Within PET-OMat-S (machine-learned potential), Ga1 N8 Sc7 (No. 65) is found to have an enthalpy of formation of -1.71 eV/atom.